Simulation summary

N incorporated on the O sublattice (N_O) in O₆Sc₃Y (Ia3̄, No. 206) was studied in r²SCAN, against HSE06's band edges, where its donor level below the CBM equals 3.75 eV, its energy depth of the deepest N-related level equals 2.16 eV and its acceptor energy level EA measured from the top of the valence band equals 2.16 eV.